First-principles data

r2SCAN+rVV10 run on hydroxyl-covered monoclinic ZrO₂(-111) with a bridging OH density of 4.5 × 10¹⁴ cm⁻², surface O atom (bonded to Zr, and to Hf of the adsorbate; 0.4 Å above the adsorbate-free surface's top heavy atom) beside the adsorbed product of the step O-H* + O-Hf(C5H5)(NMe2)2* → (O)2Hf(C5H5)(NMe2)* + HNMe2 (earlier: HfCp(NMe2)3 binds at O-H and loses NMe2 as HNMe2), adsorption density 0.75 nm⁻² (remark: the product may have lower forms) finished: length of the O–Zr bond = 2.03 angstrom, surface–adsorbate O–Hf bond length = 1.90 angstrom